Computed values

## MgB2C2 (I4/mcm, tetragonal)
PET-OMAD-S (machine-learned potential) results
remark: without LO-TO splitting
highest-frequency Γ mode without LO–TO splitting: 1423 cm^-1

## Hg3Zn2Te5 (I-4m2, tetragonal), uniaxial strain ∥ [001]: +1.2%
BEEF-vdW results
remark: doubtful: the differences between the cells may be largely numerical noise or rounding; without LO-TO splitting
highest-frequency Γ mode without LO–TO splitting: 169 cm^-1

## Mg3NSb (Pm-3m, cubic)
DFT-PBEsol results
remark: without LO-TO splitting
highest-frequency Γ mode without LO–TO splitting: 453 cm^-1

## CaMgAgLa (F-43m, cubic)
DFT-HSE06 results
remark: without LO-TO splitting
highest-frequency Γ mode without LO–TO splitting: 203 cm^-1